Computed values

Cu1 Pb2 (space group Fm-3m) was studied in DFT-r2SCAN, where its average volume per atom equals 25.1 A^3/atom.
Cd1 I4 Pb1 (space group C2/m) was studied in HSE06+D3, where its average layer spacing d_avg equals 7.113 Å.
Within MACE-MPA-0 (machine-learned potential), Hf2 Rh1 Ru1 (space group P4/mmm) is found to have a c44 of 54.74 GPa, a Poisson's ratio from the Hill-averaged bulk and shear moduli of 0.354, a longitudinal wave velocity of the polycrystalline aggregate of 4.240 km s⁻¹, a polycrystalline shear wave velocity of 2.015 km s⁻¹ and a Debye temperature from elastic constants of 261.1 K.
At1 La1 O1 (space group P4/nmm) was studied in LAK, where its hole eff. mass (directional harmonic avg.) equals 0.644 m_e.
Within DFT-r2SCAN, a neutral Al vacancy (site 3 of 6) in Al3PSb2 (space group P3m1) (36-atom cell) is found to have a computed energy separation between the highest filled and lowest empty states of 0.000 eV.
Within SevenNet-0 (machine-learned potential), Sr2RuRhSi2 (space group P-4m2) is found to have a c44 of 16.82 GPa and a Poisson's ratio from the Hill-averaged bulk and shear moduli of 0.254.
Within PET-OMat-S (machine-learned potential), the (11-20) surface of ScCuIn (space group P63/mmc) (4.5 Å film) is found to have a γ_surf of 1.15 J/m2.
Al substituting for Sn (site 1 of 2) in MgPbSnS3 (space group P3m1) (1 in 8) was studied in DFT-r2SCAN, where its unit-cell parameter a equals 3.881 Å, its cell length c equals 20.94 Å, its doped-site bond distance d_avg, averaged over the 6 nearest neighbours equals 2.528 Å and its volume change per atom equals -0.872 %.
Cl substituting for S (site 2 of 5) in a sheet of ZrSn4S10 (1 in 20) was studied in optB86b-vdW (remark: doubtful: it includes the strain energy of another functional's geometry), where its substitution energy E_sub equals -0.76 eV.
Within DFT-r2SCAN, Al1 Mn1(101) (space group P4/mmm) (film thickness 6.4 Å) (remark: doubtful: it includes the strain energy of another functional's geometry) is found to have a γ_surf of 1.67 J/m2.
Within DFT-r2SCAN, a neutral H interstitial in FeIr2 (space group P21/m) (24-atom cell, Ir-rich) (remark: doubtful: it includes the strain energy of another functional's geometry) is found to have an energy of formation of 0.85 eV.
corundum-type V2O3(11-20) (film thickness 9.5 Å) was studied in DFT-r2SCAN, where its γ_surf equals 1.52 J/m2.
Within v2-sregTM, Ga1 Hf2 N1(10-10) (space group P63/mmc) (film thickness 13.8 Å) is found to have a work function Φ of 4.03 eV.
Ru4 Sn6 Y1(001) (space group I-42m) (film thickness 9.8 Å) was studied in r2SCAN+SOC, where its DOS near EF (about ±0.2 eV) equals 0.596 states/eV per atom.
Within DFT-PBEsol, neutral Pd on the Sn site (4-fold site) in Ba2 Pd4 Sn3 Sr1 (space group P-4m2) (30-atom simulation cell, with respect to the elemental phases) is found to have an energy of formation of 1.21 eV.
Within DFT-PBEsol, neutral Ta on the Ti site in Mo4 Ta1 Ti1 (space group Cmmm) (36-atom simulation cell, with respect to the elemental phases) is found to have an energy of formation of 0.02 eV.